Mn2MoO5 (I41/amd) by r²SCAN+U => lead of parallel spins over the best other order -36 meV per magnetic atom
orthorhombic ZrTi2N3I3 (#59) by r²SCAN+rVV10 => energy of formation -1.5 eV per atom
cubic OsGe (#198), no spin by DFT (r2SCAN) => density 14.80 g/cm³, cohesive energy 5.88 eV/atom
tetragonal LaMnSi (#129) by DFT (r2SCAN) => density 5.54 g/cm³, energy above competing phases -43 meV/atom, cohesive energy 4.55 eV/atom